Calculated properties

[rev-vdW-DF2] CH3CHCH2 adsorbed on Ir(211): zero-point energy change on adsorption (ΔZPE) = 0.01 eV, total net Bader charge summed over the adsorbate atoms = -0.08 e, ΔΦ_ads at an area of 1.09 nm² per adsorbate = -0.51 eV, highest harmonic vibrational frequency of the adsorbate = 3004 cm⁻¹
[scalar-relativistic r2SCAN] pair of neutral K and Ag atoms in vacuum, lowest electronic state found, positive when Ag carries the partial positive charge: permanent dipole moment (PDM) at R = 0.25 Å = 0.18 D, permanent dipole moment (PDM) at R = 0.3 Å = -1.02 D, permanent dipole moment (PDM) at R = 0.35 Å = -1.91 D, permanent dipole moment (PDM) at R = 0.4 Å = -3.97 D, permanent dipole moment (PDM) at R = 0.45 Å = -4.24 D, permanent dipole moment (PDM) at R = 0.5 Å = -3.25 D
[r2SCAN+rVV10] a-MoO₃ surface (4.1 OH nm⁻²) representing the native oxide of molybdenum, reaction C3H9Si* + H2 → C3H10Si + H* at a full inhibitor layer of (dimethylamino)trimethylsilane (bound by SiMe3(NMe2) + H* → SiC3H9* + C2H7N; 2.7 per nm²), slab cell with a surface area of 1.46 nm² (remark: this method missed its lab check on layers' densities and losses; one patch of a glass that a learned potential made): activation barrier relative to the adsorbed state = 2.38 eV, ΔE‡ relative to the separated reactants = 2.38 eV, E(adsorbed products) − E(separated reactants) = 1.09 eV, ΔE, separated reactants → separated products = 1.60 eV, reaction energy between isolated reactants and isolated products, surface annealed = 1.14 eV, desorption energy E_des of the gas-phase product = 0.51 eV
[PBEsol ΔSCF on r2SCAN+rVV10 geometries] (101) surface of α-cristobalite SiO₂ with a single-silanol density of 4.9 nm⁻², O atom (in C3H9O3Si; bonded to O and C; accepting an H bond from O) of the adsorbed product of the step O-SiMe3* + O3 → O-SiMe2(OOOMe)* (earlier: SiMe3(NMe2) binds at O-H and loses NMe2 as HNMe2), coverage 0.61 × 10¹⁴ cm⁻² (remark: its lab check passed, but had no case like this; the product may have lower forms; less sure, as electrons probably drifted into a level that the hole pulls down): O 1s core-level binding energy (CLBE, from the surface's pre-adsorption vacuum level, aligned to one measured peak) = 540.20 eV, O 1s relative binding energy (substrate line set to zero) = 2.26 eV
[GGA-PBEsol] blue gold (AuIn₂), structure optimized with r2SCAN: mean Fermi velocity v_F = 12.4 ×10⁵ m/s
[HSE06 on r2SCAN geometries] amorphous InGaZnO₄ with a low mass density of 4.75 g cm⁻³, Zn atom (bonded to 4 O; 3.37 Å from the defect) at interstitial H (charge +1; as a hydroxyl; nearest metals In at 2.5 Å, In at 2.6 Å, In at 2.7 Å, Zn at 2.9 Å and Ga at 3.2 Å) (remark: such values missed their lab check; a learned potential made the glass): ⁶⁷Zn quadrupolar coupling constant C_Q = 27.4 MHz
[r²SCAN] an O vacancy with added H and F near the interface of amorphous SiO2 on amorphous InGaZnO4 (model 2), 6.6 Å into the amorphous InGaZnO4 from interface 1 (remark: one site in one model; one charge is only metastable; the glass itself may hold the carrier; the same calculation in HSE06 missed its lab check): (+2/0) charge transition level above the a-InGaZnO₄ VBM = 1.93 eV
[r²SCAN] interstitial C near the interface of SiO₂ on the polar faces of 4H-SiC, 0.7 Å into the 4H-SiC from interface 2, the C face, (000-1), of 4H-SiC against SiO2, bonded to 1 C + 3 Si at charge +2, bonded to 1 C + 1 H + 2 Si at charge -2 (remark: one site in one model; the defect moves or rebonds away from this site; its depth differs with its charge; the same calculation in HSE06 missed its lab check): (0/-1) charge transition level above the VBM of 4H-SiC = 2.04 eV
[PBE0-D3(BJ)] gas-phase reaction NbF4(OEt) → NbF4 + OEt (remark: not checked against measurements): bond dissociation enthalpy at 298 K = 366.0 kJ mol⁻¹, ΔS_rxn at 298 K and 1 bar = 175 J/(mol K)
[r2SCAN+rVV10] 4-atom Cu cluster on TiN(111), with a full layer of O in the places of the next N, and H on one O in three, energetically preferred flat adsorption geometry (remark: an idealized termination; the flat form isn't level): shortest Cu-Cu bond length in the cluster = 2.36 Å, shortest distance to a surface H atom = 1.90 Å, net atomic charge summed over the cluster, Bader method = 0.57 e, net spin magnetisation of the cluster by Hirshfeld partitioning = 0.0 μ_B, adhesion energy relative to the free cluster frozen in its supported geometry (positive = bound) = 2.72 eV
[dielectric-dependent range-separated hybrid r2SCAN] Si interstitial impurity inside a free-standing trigonal-prismatic (2H) MoS₂ monolayer: charge state with the lowest formation energy at midgap E_F = 0.00 e, highest stable charge state = 1 e, lower limit of the stable charge-state range = -1 e
[HSE] bixbyite In2O3 (Ia-3), F on O's site next to Mg on In's site, in its lowest form at each charge (remark: the supercell may bias an open shell's anisotropy; not checked against measurements): formation energy relative to the unstrained crystal at -1.5% hydrostatic volume strain, charge +1, Fermi energy at the valence band edge = -30 meV, formation energy relative to the unstrained crystal at +1.5% hydrostatic volume strain, charge +1, Fermi energy at the valence band edge = 20 meV, strain-induced change in formation energy of the defect in charge state +1 with the Fermi level at the valence band maximum, most favourable orientation, (001) biaxial strain of -2% = -100 meV, strain-induced change in formation energy of the defect in charge state +1 with the Fermi level at the valence band maximum, most favourable orientation, (001) biaxial strain of +2% = 11 meV, strain-induced shift in formation energy for the lowest-energy defect orientation, uniaxial stress along [110], -1% strain, q = +1, E_F = E_VBM = -17 meV, strain-induced shift in formation energy for the lowest-energy defect orientation, uniaxial stress along [110], +1% strain, q = +1, E_F = E_VBM = -2 meV
[r2SCAN on HSE06 geometries] rutile germanium dioxide, Ge vacancy (V(Ge)), charge 0, spin 1, about Cs symmetry, nucleus: O with 2 Ge at 1.73 to 1.77 Å, 2.49 Å from the atom with the most spin (remark: a lower, rearranged state exists; the state is in doubt; the ground state is unsure; in a test radical the isotropic part was over 25% off the all-electron value): ¹⁷O isotropic hyperfine coupling constant = 0.39 MHz, ¹⁷O anisotropic hfi parameter (A∥ − a)/2 = -2.38 MHz
[PBE0-D3(BJ)//ωB97X-D3(BJ)] gaseous Mo(O)H⁺, triplet, cation of: hydridooxomolybdenum (remark: the singlet is spin-contaminated, so the true gap may differ much): E(singlet) − E(triplet) = 0.24 eV
[PBEsol (partly with r2SCAN force constants) + T-matrix and Boltzmann transport] beta-silicon nitride (#176), Si-site In (In(Si)), charge state -3, off-site In (interstitial–vacancy-like), free-carrier scattering neglected, defect concentration 1×10²⁰ cm⁻³, directionally averaged (remark: the same calculation in r2SCAN missed its lab check on dopants that give free carriers; the defect's scattering is probably a little low; this method makes the pure crystal's conductivity far too high): lattice contribution to the thermal conductivity at 200 K = 63.9 W/(m·K), lattice contribution to the thermal conductivity at 400 K = 41.8 W/(m·K), lattice contribution to the thermal conductivity at 600 K = 32.2 W/(m·K)
[rev-vdW-DF2] Si(001)-(2×1) surface covered with adsorbed hydrogen, band of the antisymmetric B-H stretch of BH2 bonded to two Si (one mode per cell) at the reacting site after the step BH3(g) + H* → BH2* + H2(g) (at a surface Si atom), A_cell = 2.4 nm² (remark: the product may have lower forms): ν̃_harm = 2484 cm⁻¹
[ωB97M-V//ωB97X-D3(BJ)] gaseous SiH2(OEt), name: ethoxodihydridosilicon: cation relaxation energy (E_relaxed − E_neutral geometry) = -1.11 eV, energy change on structural relaxation of the anion after vertical electron attachment = -0.72 eV
[scalar-relativistic r2SCAN] an isolated pair of neutral W and Hg atoms, lowest electronic state found, spin-unrestricted: difference between the numbers of majority- and minority-spin electrons at 2 Å = 6, difference between the numbers of majority- and minority-spin electrons at 2.2 Å = 6, difference between the numbers of majority- and minority-spin electrons at 2.4 Å = 6, difference between the numbers of majority- and minority-spin electrons at 2.6 Å = 6, difference between the numbers of majority- and minority-spin electrons at 2.8 Å = 6
[harmonic transition-state theory on r2SCAN+rVV10//rev-vdW-DF2] surface reaction Al(CH₃)₂Cl_ads → Al(CH₃)₂_ads + Cl_ads on single-crystal Rh(211) (remark: the same calculation in rev-vdW-DF2 missed its lab check on barriers; it probably has a faster way to split; the slab's lower magnetic state isn't used): log10(k_f/s⁻¹) at 200 °C = 11.4, log10(k_f/s⁻¹) at 300 °C = 11.6, log10(k_f/s⁻¹) at 400 °C = 11.6, log10 of the reverse rate coefficient in s⁻¹ per surface site at 300 °C, for unit coverages of the reacting species = 6.6, log10 of the reactive uptake coefficient per gas-surface collision at T = 300 °C = 0.0
[PBEsol on HSE06 geometries] 4H-silicon carbide, complex of C-site B and interstitial H (B(C)–Hᵢ), 4H polytype, charge -1, spin 1/2, on the quasi-cubic site of C, about Cs symmetry, nucleus: Si with 1 H at 1.68 Å, 3 C at 1.87 to 1.90 Å and 1 B at 1.98 Å, 1.68 Å from the atom with the most spin (remark: this charge is never the stable one; the isotropic part lacks core polarization): ²⁹Si isotropic hyperfine coupling constant = -24.4 MHz, anisotropic HF interaction constant b for ²⁹Si (defined by A∥ = a + 2b) = -3.02 MHz
[r2SCAN on r2SCAN+rVV10 geometries] free-standing HfO₂ slab (parent phase: tetragonal P42/nmc, orientation: (110), cation layers: 6), indices based on a 3.6 × 3.6 × 5.2 Å unit cell, Cl substituted for 1 O per 26 Å² on each face, 2 Cl per O removed (remark: not checked against measurements; the film left that phase as it relaxed, and what it became depends on the search): area-normalized excess energy ΔE/2A (average of both faces, relative to the crystal and free HCl and H₂O at 0 K) = 0.751 J/m², energy with respect to the bulk monoclinic (P21/c) phase and isolated HCl and H₂O molecules at 0 K = 350.5 meV per cation, absolute vacuum-level difference between the two surfaces = 0.00 eV
[HSE06-D3(BJ)//r2SCAN+rVV10 with a ωB97M-V cluster correction] H-terminated Ge(100)-(2×1) (one H per dimer atom), etch step (*Ge)2(*GeH)GeF + H2O(g) → (*Ge)2GeF(OH) + *GeH2 (H2O breaking the Ge-Ge dimer bond), 1.28 nm² slab model (remark: r2SCAN+rVV10 missed its lab check on barriers): E_a (from the adsorbed state) = 1.14 eV, saddle-point energy relative to the separated-reactant asymptote = 0.79 eV, reverse barrier = 1.10 eV
[GGA-PBEsol] brookite TiO2 with 4 Ge for Ti in 8 formula units, one quasi-random cell, stress-free (remark: the same calculation in r2SCAN+rVV10 missed its lab check; these methods wrongly put other TiO2 phases below rutile; the brookite cell's phonons weren't tested): ΔE vs. rutile = 35.2 meV per formula unit
[r²SCAN] amorphous In-Zn oxide (In:Zn = 1:1), Zn atom (neighbours O at 1.94, 1.97, 2.00 and 2.45 Å; H at 1.66 Å; nearest metal Zn at 2.68 Å; 1.66 Å from the defect) at interstitial H (charge 0; as H on metal; nearest metals Zn at 1.7 Å, In at 2.2 Å, Zn at 2.3 Å, In at 2.6 Å and Zn at 2.9 Å) (remark: a learned potential made the glass; the structure isn't a minimum in HSE06; this form is never the stable one in HSE06): integrated s spin density within the atom's PAW sphere = -0.006 electrons, l = 1 projected spin population in the atom's PAW augmentation sphere = 0.007 electrons, atomic d spin population ρ_d within the PAW radius = 0.084 electrons
[r2SCAN+rVV10] clean Mo(110), reaction SiMe(NMe2)3 → C7H20N3Si* + H* (by C-H scission; SiMe(NMe2)3 = tris(dimethylamino)(methyl)silane), slab cell with a surface area of 1.12 nm² (remark: not checked against measurements): ΔE_r for forming the adsorbed products from the non-interacting reactants, with the surface annealed = -2.69 eV
[r2SCAN (VASP)] aluminum antimonide (#216), Al-site B at the (111) ISF, defect charge 0, its bulk site taken as zero (remark: not checked against measurements): site energy at 0.5 Å from the fault center toward the cation face (hexagonal stacking) = 0.037 eV, relative defect energy ΔE at a hexagonal (h) site 3.1 Å from the fault mid-plane towards the anion-polar face = 0.049 eV, site energy at 4.0 Å from the fault center toward the cation face (cubic stacking) = -0.004 eV, site energy at 11.2 Å from the fault center toward the cation face (cubic stacking) = 0.000 eV
[ωB97M-V//ωB97X-D3(BJ)] gas-phase dissociation SiMe(OH)3⁺ → SiMe(OH)2⁺ + OH (remark: not checked against measurements): 0 K dissociation energy = 2.10 eV
[r²SCAN] hafnium silicate (#141), Si-on-Hf antisite (Si(Hf)), charge 0, Cs symmetry, atom: the defect's Si, with 5 O and 1 Si as neighbours (remark: the structure may be metastable in r2SCAN): highest single-atom vibrational wavenumber with all other atoms frozen = 500 cm⁻¹, middle principal Einstein frequency of the atom with the rest of the lattice held fixed = 472 cm⁻¹, Einstein wavenumber along the softest principal axis (all other atoms fixed) = 403 cm⁻¹
[r2SCAN with HSE06 band edges] GeSi₃ (#115), Si-site W (W(Si)), ordered alloy, 1c site with 4 Si nearest neighbors at an average distance of 2.36 Å, under the growth conditions most favorable for the defect, Δμ_W = -0.93 eV and Δμ_Si = 0 eV relative to the elemental phases (remark: not checked against measurements): E_f(q = +2, E_F = E_VBM) = 5.18 eV, E_f(q = +1, E_F = E_VBM) = 4.92 eV, E_f(q = 0, E_F = E_VBM) = 4.41 eV, E_f(q = -1, E_F = E_VBM) = 5.24 eV, defect formation energy with E_F halfway between the VBM and CBM = 4.41 eV
[PBEsol on rescaled r2SCAN geometries] rhodium aluminide (#221), chlorine trapped by the aluminum vacancy (remark: not checked against measurements; the small cell strains the interstitial, raising its energy): base-10 logarithm of the number of vacancies per host atom needed to bind half of the chlorine atoms at 100 °C = -61.5, base-10 logarithm of the number of vacancies per host atom needed to bind half of the chlorine atoms at 400 °C = -34.2, base-10 logarithm of the number of vacancies per host atom needed to bind half of the chlorine atoms at 800 °C = -21.5
[a collision-limit estimate on CCSD(T)//PBE0-D3(BJ)] gas-phase reaction Li(nacnac) → Li + nacnac, nacnac: N,N'-dimethyl-2,4-pentanediiminato (remark: not checked against measurements): log10 of an upper bound on the high-pressure rate constant in s⁻¹ at 200 °C = -25.7, log10 of an upper bound on the high-pressure rate constant in s⁻¹ at 300 °C = -18.1, log10 of an upper bound on the high-pressure rate constant in s⁻¹ at 400 °C = -12.8
[RPBE ΔSCF on r2SCAN+rVV10 geometries] clean W(110), F atom (bonded to W of the surface) of reacted hexafluorobutadiene (split into 3 × F (on W) and C4F3 (on W)), coverage 0.88 × 10¹⁴ cm⁻² (remark: not checked against measurements; other products may be lower): F 1s binding energy shift relative to F bonded to C in gas-phase C₄F₆ (1.31 Å from its heavy neighbor), with the adsorbate-free surface's work function added = -6.11 eV